Calculated properties

* triclinic Bi5 La3 O12 (space group P-1): r2SCAN+U heat of formation -2.31 eV/atom
* Ca3AlP3 (space group P63/m), (0001) surface: r²SCAN E_surf 0.44 J/m²